Relaxed structures from a DFT study of Ge on C's site at the 30° Shockley partial in C (Fd-3m)

They can include metastable forms and reference structures, such as a clean host or a free molecule. Learned potentials proposed many of the starting structures, and made any amorphous part.

The defect in the dipole's cell (C575Ge), relaxed in r2SCAN:
576
Lattice="13.4648 -12.3769 0.6472 12.7765 12.3769 -0.4994 0 0 10.0687" pbc="T T T"
C 7.856 5.917 -0.176
C 10.811 3.852 -0.057
C 16.617 4.384 -0.077
C 12.255 5.909 -0.054
C 16.607 5.919 -0.088
C 9.328 6.428 -0.11
C 18.048 6.456 -0.14
C 9.342 7.979 -0.091
C 9.4 1.784 -0.024
C 13.761 1.799 0.006
C 10.844 2.31 -0.018
C 15.189 2.318 -0.02
C 15.174 3.86 -0.046
C 12.264 4.368 -0.045
C 13.709 6.422 -0.05
C 13.718 7.962 -0.035
C 10.818 8.484 -0.042
C 15.168 8.473 -0.044
C 10.859 10.027 0.008
C 15.192 10.012 -0.008
C 12.331 10.544 0.033
C 8.115 -0.29 0.133
C 12.393 -0.263 0.083
C 9.506 0.239 0.075
C 8.141 -1.849 0.205
C 18.381 -4.365 0.307
C 6.735 -3.933 0.309
C 6.734 -2.449 0.301
C 5.275 -4.414 0.367
C 19.855 -3.834 0.378
C 19.857 -2.262 0.36
C 3.85 -1.855 0.467
C 21.388 -1.791 0.6
C 3.885 -0.279 0.56
C 2.504 0.252 0.624
C 2.631 1.816 0.743
C 25.881 -0.265 0.763
C 24.463 0.262 0.799
C 4.13 2.318 0.805
C 21.524 -0.256 0.852
C 20.349 1.812 0.907
C 21.72 2.368 0.941
C 4.162 3.864 0.864
C 21.691 3.912 0.996
C 5.644 4.358 0.978
C 7.121 6.444 1.045
C 8.606 3.843 1.139
C 18.779 4.468 1.093
C 18.77 5.969 1.084
C 6.025 -0.433 1.201
C 7.182 1.746 1.155
C 15.912 1.807 1.23
C 8.637 2.296 1.187
C 17.327 2.323 1.194
C 12.999 3.854 1.224
C 17.344 3.882 1.174
C 10.069 4.365 1.179
C 14.445 4.371 1.214
C 10.062 5.912 1.168
C 14.435 5.909 1.204
C 11.526 6.424 1.2
C 15.882 6.425 1.184
C 11.538 7.967 1.218
C 15.887 7.958 1.194
C 13.001 8.479 1.235
C 14.568 -0.263 1.33
C 18.895 -0.221 1.306
C 11.655 0.252 1.333
C 15.994 0.255 1.301
C 20.242 0.393 1.347
C 11.588 1.795 1.266
C 13.028 2.312 1.257
C 13.036 10.022 1.278
C 14.493 10.538 1.279
C 11.758 -10.545 1.382
C 13.212 -10.029 1.386
C 13.242 -8.486 1.429
C 14.704 -7.975 1.446
C 11.789 -4.374 1.45
C 13.233 -3.861 1.44
C 13.197 -2.321 1.407
C 10.287 -1.813 1.417
C 14.637 -1.807 1.398
C 10.226 -0.27 1.36
C 7.346 0.205 1.351
C 10.356 -7.958 1.467
C 10.359 -6.422 1.478
C 14.713 -6.432 1.465
C 11.804 -5.912 1.459
C 16.177 -5.921 1.496
C 16.166 -4.375 1.486
C 8.889 -3.874 1.494
C 17.63 -3.854 1.525
C 8.861 -2.34 1.463
C 17.595 -2.309 1.478
C 6.008 -1.905 1.549
C 19.056 -1.76 1.509
C 19.118 -6.453 1.62
C 7.46 -5.919 1.553
C 7.452 -4.405 1.552
C 20.596 -4.368 1.687
C 4.554 -3.908 1.655
C 4.571 -2.387 1.671
C 22.082 -3.877 1.801
C 4.737 0.216 1.794
C 22.117 -2.336 1.859
C 23.617 -1.827 1.922
C 1.785 -0.271 1.864
C 0.367 0.258 1.9
C 23.741 -0.262 2.04
C 22.355 0.261 2.104
C 4.865 1.767 2.059
C 22.394 1.837 2.191
C 6.385 2.248 2.304
Ge 19.508 2.425 2.345
C 6.385 3.824 2.287
C 20.981 4.476 2.291
C 7.856 5.918 2.342
C 19.508 4.164 2.354
C 7.858 4.355 2.357
C 16.617 4.384 2.442
C 16.608 5.919 2.431
C 9.328 6.429 2.409
C 18.05 6.449 2.389
C 9.341 7.98 2.429
C 18.083 0.236 2.536
C 17.894 1.74 2.486
C 9.391 1.783 2.496
C 13.768 1.799 2.528
C 10.842 2.308 2.501
C 15.197 2.319 2.506
C 10.809 3.851 2.461
C 15.175 3.86 2.473
C 12.264 4.367 2.473
C 12.255 5.909 2.464
C 13.71 6.422 2.468
C 13.72 7.963 2.482
C 10.817 8.485 2.478
C 15.174 8.476 2.473
C 10.856 10.028 2.529
C 15.205 10.017 2.508
C 13.917 -10.551 2.631
C 12.402 -0.262 2.601
C 16.705 -0.288 2.592
C 9.467 0.241 2.606
C 13.832 0.254 2.581
C 12.327 10.544 2.553
C 11.052 -10.021 2.671
C 15.389 -10.036 2.655
C 11.071 -8.479 2.707
C 15.425 -8.493 2.706
C 12.522 -7.968 2.698
C 12.529 -6.428 2.714
C 13.982 -5.918 2.718
C 9.625 -4.374 2.741
C 13.968 -4.378 2.71
C 11.06 -3.858 2.709
C 15.419 -3.867 2.722
C 11.027 -2.322 2.677
C 15.379 -2.331 2.683
C 8.119 -1.831 2.727
C 12.46 -1.805 2.654
C 16.818 -1.813 2.69
C 8.024 -0.298 2.661
C 16.9 -7.989 2.755
C 8.21 -6.401 2.791
C 16.911 -6.438 2.774
C 9.641 -5.897 2.75
C 18.383 -5.927 2.841
C 18.38 -4.365 2.825
C 6.716 -3.892 2.833
C 6.701 -2.348 2.823
C 5.273 -4.409 2.892
C 19.857 -3.837 2.895
C 19.861 -2.271 2.876
C 3.885 -1.855 2.982
C 21.404 -1.795 3.11
C 3.99 -0.299 3.064
C 2.552 0.247 3.123
C 21.591 -0.255 3.325
C 25.872 -0.265 3.291
C 24.454 0.264 3.329
C 20.278 0.394 3.291
C 2.643 1.811 3.253
C 4.136 2.31 3.317
C 4.165 3.861 3.378
C 21.716 2.378 3.529
C 21.69 3.916 3.526
C 5.645 4.357 3.493
C 7.121 6.445 3.563
C 7.16 1.739 3.682
C 8.63 2.29 3.707
C 17.32 2.321 3.747
C 8.602 3.84 3.657
C 12.999 3.854 3.742
C 17.342 3.88 3.692
C 10.068 4.363 3.697
C 14.445 4.37 3.732
C 18.779 4.465 3.653
C 10.061 5.911 3.686
C 14.435 5.908 3.722
C 18.769 5.969 3.651
C 11.526 6.423 3.717
C 15.881 6.424 3.703
C 11.539 7.966 3.735
C 15.885 7.956 3.714
C 18.956 -0.228 3.783
C 11.659 0.251 3.843
C 15.989 0.252 3.838
C 11.59 1.795 3.782
C 15.909 1.805 3.793
C 20.36 1.796 3.753
C 13.029 2.312 3.776
C 13.002 8.479 3.751
C 13.039 10.021 3.792
C 14.496 10.538 3.792
C 11.755 -10.545 3.907
C 13.21 -10.028 3.905
C 13.241 -8.485 3.947
C 13.196 -2.321 3.926
C 10.289 -1.813 3.929
C 14.636 -1.808 3.92
C 10.232 -0.269 3.868
C 14.565 -0.264 3.86
C 7.269 0.204 3.936
C 10.356 -7.957 3.987
C 14.703 -7.974 3.964
C 10.359 -6.422 3.997
C 14.713 -6.431 3.983
C 11.804 -5.912 3.978
C 16.177 -5.92 4.014
C 11.789 -4.374 3.969
C 16.167 -4.374 4.004
C 8.889 -3.875 4.007
C 13.233 -3.861 3.959
C 17.633 -3.852 4.043
C 8.863 -2.34 3.976
C 17.6 -2.307 3.995
C 19.072 -1.757 4.021
C 19.119 -6.453 4.137
C 7.459 -5.919 4.073
C 7.452 -4.406 4.064
C 20.595 -4.366 4.206
C 4.55 -3.911 4.181
C 4.561 -2.394 4.208
C 5.982 -1.901 4.161
C 22.078 -3.871 4.323
C 22.11 -2.322 4.383
C 23.607 -1.821 4.446
C 1.797 -0.271 4.37
C 4.658 0.222 4.377
C 0.378 0.257 4.407
C 5.969 -0.43 4.524
C 23.705 -0.257 4.578
C 22.278 0.287 4.639
C 4.844 1.776 4.588
C 22.406 1.853 4.733
C 6.378 2.26 4.824
C 6.381 3.827 4.805
C 20.964 4.419 4.81
C 19.543 2.341 4.928
C 19.523 3.903 4.873
C 7.857 4.356 4.875
C 7.856 5.918 4.858
C 16.606 5.919 4.95
C 9.328 6.429 4.925
C 18.048 6.454 4.914
C 9.342 7.98 4.944
C 18.201 0.285 5.048
C 9.4 1.784 5.011
C 18.11 1.82 4.984
C 10.844 2.31 5.018
C 15.188 2.316 5.033
C 10.811 3.852 4.978
C 15.174 3.86 4.992
C 12.264 4.367 4.99
C 16.616 4.383 4.959
C 12.255 5.909 4.981
C 13.709 6.422 4.986
C 13.718 7.962 5
C 10.818 8.485 4.993
C 15.168 8.473 4.991
C 10.859 10.027 5.044
C 15.193 10.012 5.027
C 13.923 -10.551 5.145
C 12.394 -0.263 5.12
C 16.759 -0.252 5.099
C 9.506 0.239 5.11
C 13.824 0.253 5.102
C 13.761 1.798 5.052
C 12.332 10.544 5.068
C 11.064 -10.02 5.202
C 15.393 -10.037 5.17
C 11.075 -8.477 5.228
C 15.427 -8.493 5.221
C 12.525 -7.966 5.217
C 12.531 -6.426 5.232
C 13.984 -5.915 5.236
C 13.971 -4.374 5.227
C 11.055 -3.863 5.227
C 15.425 -3.86 5.24
C 11.021 -2.324 5.195
C 15.389 -2.318 5.2
C 8.141 -1.85 5.24
C 12.456 -1.806 5.173
C 16.84 -1.794 5.206
C 8.115 -0.29 5.168
C 16.901 -7.99 5.271
C 8.183 -6.43 5.312
C 16.912 -6.438 5.291
C 9.629 -5.915 5.269
C 9.616 -4.382 5.259
C 18.38 -4.364 5.343
C 6.735 -3.933 5.348
C 6.734 -2.449 5.338
C 18.383 -5.926 5.358
C 5.275 -4.414 5.414
C 19.855 -3.832 5.414
C 19.853 -2.258 5.397
C 3.85 -1.855 5.502
C 21.378 -1.773 5.639
C 3.885 -0.279 5.594
C 2.506 0.252 5.658
C 25.885 -0.265 5.799
C 24.47 0.264 5.836
C 2.632 1.816 5.776
C 4.131 2.318 5.839
C 21.512 -0.217 5.905
C 4.162 3.864 5.898
C 21.68 2.39 6.034
C 21.688 3.914 6.044
C 5.644 4.359 6.012
C 18.786 4.419 6.145
C 18.78 5.94 6.142
C 7.121 6.445 6.079
C 6.025 -0.433 6.236
C 7.182 1.747 6.189
C 20.23 1.912 6.18
C 8.636 2.296 6.221
C 17.37 2.337 6.24
C 8.606 3.843 6.173
C 17.349 3.878 6.204
C 10.068 4.365 6.213
C 14.445 4.371 6.25
C 10.061 5.912 6.203
C 14.435 5.909 6.24
C 11.525 6.424 6.234
C 15.882 6.424 6.22
C 15.887 7.958 6.23
C 16.004 0.263 6.343
C 11.587 1.795 6.302
C 15.941 1.808 6.286
C 13.027 2.312 6.295
C 12.999 3.854 6.26
C 11.538 7.967 6.252
C 13.001 8.479 6.269
C 13.037 10.022 6.312
C 14.493 10.538 6.314
C 11.77 -10.542 6.424
C 13.219 -10.028 6.424
C 13.199 -2.319 6.442
C 14.641 -1.803 6.434
C 10.225 -0.271 6.395
C 14.573 -0.259 6.369
C 18.891 -0.211 6.352
C 7.346 0.205 6.385
C 11.654 0.251 6.368
C 13.246 -8.484 6.464
C 10.357 -7.957 6.505
C 14.706 -7.974 6.481
C 10.357 -6.424 6.514
C 14.715 -6.43 6.5
C 11.803 -5.912 6.494
C 16.178 -5.92 6.531
C 11.789 -4.374 6.485
C 16.168 -4.372 6.521
C 8.886 -3.879 6.53
C 13.235 -3.86 6.476
C 8.86 -2.342 6.498
C 17.599 -2.304 6.514
C 10.287 -1.814 6.452
C 19.056 -1.754 6.546
C 20.215 0.432 6.501
C 7.456 -5.93 6.594
C 7.45 -4.411 6.59
C 17.631 -3.851 6.561
C 6.008 -1.904 6.585
C 19.119 -6.452 6.654
C 20.596 -4.366 6.721
C 4.554 -3.907 6.693
C 4.57 -2.386 6.708
C 22.08 -3.871 6.834
C 4.737 0.216 6.828
C 22.113 -2.324 6.893
C 1.787 -0.271 6.898
C 0.371 0.258 6.935
C 23.616 -1.822 6.955
C 23.745 -0.257 7.074
C 22.363 0.276 7.137
C 4.865 1.767 7.094
C 22.402 1.857 7.23
C 6.385 2.249 7.338
C 6.385 3.824 7.321
C 20.963 4.429 7.324
C 19.507 2.456 7.394
C 19.503 3.944 7.386
C 7.858 4.355 7.391
C 7.856 5.918 7.375
C 9.328 6.429 7.442
C 18.055 6.438 7.422
C 9.39 1.782 7.53
C 18.094 1.849 7.495
C 10.84 2.307 7.536
C 15.208 2.319 7.54
C 10.808 3.851 7.495
C 15.179 3.86 7.507
C 12.263 4.367 7.507
C 16.621 4.382 7.475
C 12.254 5.909 7.498
C 16.61 5.916 7.465
C 13.709 6.423 7.502
C 9.341 7.981 7.461
C 13.72 7.963 7.517
C 10.816 8.486 7.511
C 15.173 8.476 7.507
C 15.205 10.017 7.542
C 12.402 -0.262 7.635
C 16.727 -0.245 7.625
C 9.466 0.241 7.641
C 13.833 0.255 7.616
C 18.122 0.285 7.568
C 13.772 1.799 7.563
C 10.856 10.029 7.561
C 12.328 10.544 7.587
C 13.925 -10.55 7.666
C 11.061 -10.014 7.705
C 15.392 -10.035 7.69
C 11.078 -8.474 7.741
C 15.428 -8.492 7.74
C 12.527 -7.965 7.733
C 12.531 -6.425 7.748
C 13.972 -4.373 7.744
C 11.057 -3.864 7.744
C 11.025 -2.324 7.712
C 15.388 -2.317 7.717
C 12.459 -1.805 7.689
C 16.835 -1.791 7.724
C 8.023 -0.299 7.695
C 16.901 -7.988 7.79
C 8.185 -6.432 7.827
C 16.913 -6.437 7.809
C 9.63 -5.915 7.785
C 13.985 -5.914 7.752
C 9.618 -4.384 7.776
C 15.425 -3.859 7.756
C 8.118 -1.832 7.761
C 18.383 -5.925 7.875
C 5.275 -4.413 7.926
C 18.382 -4.363 7.859
C 6.716 -3.894 7.867
C 19.859 -3.835 7.929
C 6.7 -2.349 7.858
C 19.862 -2.267 7.909
C 3.884 -1.853 8.016
C 21.4 -1.783 8.144
C 3.99 -0.298 8.099
C 2.553 0.247 8.158
C 20.273 0.428 8.206
C 25.874 -0.264 8.324
C 2.644 1.812 8.288
C 21.589 -0.225 8.353
C 24.458 0.265 8.359
C 4.136 2.31 8.351
C 4.165 3.861 8.412
C 20.257 1.908 8.543
C 21.691 2.396 8.516
C 21.693 3.918 8.549
C 5.645 4.357 8.528
C 7.121 6.444 8.597
C 7.16 1.739 8.716
C 8.629 2.29 8.741
C 8.602 3.84 8.691
C 17.35 3.879 8.728
C 10.067 4.363 8.73
C 18.787 4.421 8.668
C 10.061 5.911 8.719
C 18.78 5.941 8.662
C 15.881 6.424 8.736
C 15.885 7.956 8.746
C 18.968 -0.209 8.797
C 11.589 1.795 8.814
C 15.94 1.809 8.804
C 13.028 2.312 8.807
C 17.37 2.339 8.758
C 12.999 3.854 8.774
C 14.445 4.371 8.765
C 14.434 5.909 8.755
C 11.525 6.423 8.751
C 11.539 7.967 8.769
C 13.002 8.479 8.785
C 13.038 10.022 8.826
C 14.496 10.538 8.827
C 11.765 -10.542 8.934
C 13.216 -10.027 8.937
C 10.232 -0.27 8.901
C 14.57 -0.259 8.891
C 11.658 0.251 8.876
C 15.997 0.263 8.866
C 13.245 -8.484 8.981
C 10.359 -7.955 9.018
C 14.705 -7.973 8.998
C 10.358 -6.423 9.03
C 14.715 -6.429 9.017
C 11.804 -5.911 9.011
C 16.179 -5.918 9.048
C 11.789 -4.374 9.002
C 16.17 -4.37 9.037
C 8.887 -3.879 9.04
C 13.234 -3.86 8.993
C 8.862 -2.342 9.009
C 13.198 -2.319 8.96
C 17.606 -2.297 9.027
C 10.288 -1.814 8.963
C 14.64 -1.802 8.952
C 7.269 0.204 8.97
C 7.457 -5.93 9.101
C 7.451 -4.411 9.095
C 17.636 -3.848 9.076
C 19.08 -1.746 9.052
C 19.119 -6.453 9.171
C 20.596 -4.366 9.239
C 4.55 -3.91 9.211
C 4.56 -2.393 9.24
C 5.982 -1.901 9.194
C 22.078 -3.872 9.353
C 22.112 -2.324 9.412
C 1.796 -0.271 9.404
C 4.658 0.222 9.412
C 0.378 0.257 9.441
C 23.607 -1.821 9.476
C 5.969 -0.43 9.558
C 23.703 -0.257 9.603
C 4.844 1.776 9.623
C 22.274 0.286 9.657
C 22.401 1.851 9.727
C 19.551 2.343 9.846
C 6.381 3.827 9.839
C 20.967 4.42 9.835
C 6.378 2.26 9.858
C 19.527 3.904 9.89
C 7.857 4.355 9.909
C 18.116 1.822 10
C 16.76 -0.25 10.126
C 13.823 0.254 10.131
C 18.204 0.288 10.069
C 13.922 -10.551 10.179
C 11.061 -10.022 10.21
C 15.392 -10.037 10.205
C 12.525 -7.967 10.249
C 11.021 -2.324 10.228
C 15.389 -2.317 10.232
C 12.456 -1.806 10.206
C 16.841 -1.792 10.237
C 11.075 -8.478 10.256
C 15.427 -8.493 10.255
C 16.901 -7.99 10.306
C 8.184 -6.429 10.342
C 12.531 -6.426 10.265
C 16.912 -6.438 10.325
C 9.63 -5.914 10.301
C 13.984 -5.915 10.269
C 9.616 -4.382 10.292
C 13.971 -4.374 10.26
C 11.056 -3.863 10.26
C 15.426 -3.859 10.273
C 18.383 -5.927 10.392
